{"formula": "atomic H on the Si-terminated hexagonal MoSi2(10-11) surface", "case": "the most weakly bound atom of an adsorbed layer of 9.8 H atoms/nm² (7 per cell), with the others left on the surface, most stable site", "xc": "rev-vdW-DF2", "vibrational wavenumber of H in the frozen host (lowest of its three modes) [cm-1]": 465, "median of the three hydrogen vibration frequencies in the rigid-lattice approximation [cm-1]": 574, "H vibrational frequency (highest of three modes, frozen lattice) [cm-1]": 1783}